Computed values

- Ti2PdNiSi4 (Pm): WC (remark: doubtful: it includes the strain energy of another functional's geometry) E_form -0.49 eV per atom